PET-OMAD-S (machine-learned potential) run on Mg2Na2Si2O7 [P-31m] (remark: without LO-TO splitting) finished: ω_max(Γ) = 1074 1/cm
DFT-PBEsol run on NbMoSi4 [C2/m], at 4.5 GPa (remark: without LO-TO splitting) finished: ω_max(Γ) = 408 1/cm